Simulation summary

The (111) face of CaBiO3 in P21/c, monoclinic was studied in r2SCAN+rVV10, where its surface energy σ equals 0.99 J m⁻².
Within r²SCAN, the (100) face of Cu2CdSiO4 in I-4, tetragonal (remark: perhaps lowered by a distortion) is found to have a surface energy σ of 0.20 J m⁻².
The (10-2) face of SrBiVO5 in P-1, triclinic was studied in GGA-PBEsol, where its surface energy σ equals 0.43 J m⁻².
The (11-20) face of LiY18Cu5Si6S42 in R3, rhombohedral was studied in r²SCAN, where its surface energy σ equals 0.69 J m⁻².
The (10-1) face of Bi11NiF36 in C2, monoclinic was studied in GGA-PBEsol, where its surface energy σ equals 0.34 J m⁻².
The (111) face of Ta4Mo3Ir in Pmmm, orthorhombic was studied in r²SCAN, where its surface energy σ equals 3.12 J m⁻².
Within r²SCAN, the (230) face of Mg2InSbN4 in Pmn21, orthorhombic is found to have a surface energy σ of 1.43 J m⁻².
The (10-10) surface of Fe6Ga in R-3m was studied in r²SCAN, where its surface energy σ equals 2.40 J m⁻².
Within r²SCAN, the (111) face of RhPt3 in I4/mmm, tetragonal is found to have a surface energy σ of 1.99 J m⁻².
Within r2SCAN+rVV10, the (001) face of Ag4TeSe2 in P1, triclinic (remark: perhaps lowered by a distortion) is found to have a surface energy σ of 0.49 J m⁻².
The (11-23) face of Ca2RuZn3 in R-3m, rhombohedral was studied in r²SCAN, where its surface energy σ equals 1.01 J m⁻².
Within r²SCAN, the (103) face of ZrTiCu in I4mm, tetragonal is found to have a surface energy σ of 1.90 J m⁻².
Within r²SCAN, the (211) face of TbCdSn2 in P4/mmm, tetragonal is found to have a surface energy σ of 0.68 J m⁻².
Within r2SCAN+rVV10, the (11-21) face of LiBaAs in P-6m2, hexagonal (remark: perhaps lowered by a distortion) is found to have a surface energy σ of 0.76 J m⁻².
Within r²SCAN, the (111) surface of Cd2Ru2O7 in Fd-3m (remark: may be polar) is found to have a surface energy σ of 1.23 J m⁻².
Within r²SCAN, the (40-1) face of Bi5TiNbWO15 in C2, monoclinic is found to have a surface energy σ of 0.85 J m⁻².
The (010) face of CdZn2Te3 in Cc, monoclinic was studied in r2SCAN+rVV10, where its surface energy σ equals 0.41 J m⁻².
The (041) surface of Tb2Ni2In in Cmmm (no spin) was studied in r²SCAN, where its surface energy σ equals 1.24 J m⁻².
The (101) face of La3NS3 in Pnma, orthorhombic was studied in r2SCAN+D4, where its surface energy σ equals 0.71 J m⁻².
The (110) face of ordered W0.25Mo0.75 in Fm-3m, cubic was studied in LDA, where its surface energy σ equals 3.33 J m⁻².
The (102) face of TiSnSe3 in Pnma, orthorhombic was studied in r2SCAN+rVV10 (remark: may be polar), where its surface energy σ equals 0.30 J m⁻².
The (20-23) face of Ti3SnN2 in P63/mmc, hexagonal was studied in r²SCAN, where its surface energy σ equals 1.43 J m⁻².
The (110) face of BaSn2P2 in P42mc, tetragonal was studied in r2SCAN+rVV10 (remark: may be polar), where its surface energy σ equals 0.65 J m⁻².
Within GGA-PBEsol, the (321) face of Sr3Au4Al4 in I-43m, cubic is found to have a surface energy σ of 0.93 J m⁻².
The (110) surface of MnCo10B3 in Fm-3m was studied in r²SCAN, where its surface energy σ equals 2.51 J m⁻².
Within r2SCAN+rVV10, the (100) surface of C16 Zr2Ni in I4/mcm (no spin) is found to have a surface energy σ of 2.21 J m⁻².
The (001) face of LaBi in Fm-3m, cubic was studied in r²SCAN, where its surface energy σ equals 0.51 J m⁻².
Within r²SCAN, the (10-11) face of kappa-Hf9Mo4B is found to have a surface energy σ of 2.42 J m⁻².
Within r²SCAN, the (331) face of pyrochlore Ho2Ge2O7 (remark: may be polar) is found to have a surface energy σ of 1.63 J m⁻².
Within GGA-PBEsol, the (10-1) face of Zn3Bi4Sb2 in P-1, triclinic (remark: perhaps lowered by a distortion) is found to have a surface energy σ of 0.37 J m⁻².
The (11-26) face of Ti9C2N4 in P-3c1, trigonal was studied in GGA-PBEsol, where its surface energy σ equals 2.63 J m⁻².
Within r2SCAN+rVV10, the (112) face of La2MgAl7 in P-4m2, tetragonal is found to have a surface energy σ of 0.95 J m⁻².